DFT results

With r²SCAN, we obtain for monoclinic Ga₂O₃ (β phase, C2/m) with a substitutional Hf density of 6.3×10²⁰/cm³ (1.67% of the Ga lattice sites) (periodic array of neutral dopants, site beside 6 O, at the undoped r2SCAN lattice, site symmetry m) (remark: not checked against measurements) an average first-shell distance around hafnium of 2.068 Å, a shortest nearest-neighbour bond length at the hafnium atom of 2.004 Å, a length of the longest bond between hafnium and its nearest neighbours of 2.143 Å, a displacement of the Hf atom from its ideal lattice site of 0.07 Å and a mean NN distance d_NN of the replaced atom (undoped host) of 1.998 Å.
With r²SCAN, we obtain for Hf-doped In₂O₃ (Ia-3, 9.5×10²⁰ cm⁻³, 3.12% of In sites substituted) (periodic array of neutral dopants, site beside 6 O, at the undoped r2SCAN lattice, site symmetry 2) (remark: not checked against measurements; another form is close in energy, and other methods may prefer it) an average first-shell distance around hafnium of 2.099 Å, a shortest nearest-neighbour bond length at the hafnium atom of 2.051 Å, a length of the longest bond between hafnium and its nearest neighbours of 2.171 Å, a displacement of the Hf atom from its ideal lattice site of 0.00 Å, a mean NN distance d_NN of the replaced atom (undoped host) of 2.189 Å and a direction-averaged linear strain of the lattice at zero stress of 0.101 %.